Computed values

Q: What does r2SCAN+rVV10 give for Ca-substituted polar orthorhombic HfO₂ with Ca on 6.25% of cation sites and 3.12% of the O sites vacant to compensate it (film orientation (111), 0% biaxial strain, Hf₃₀Ca₂O₆₂ simulation cell, one quasi-random structure)?
A: The mean bond length of Ca is 2.303 Å.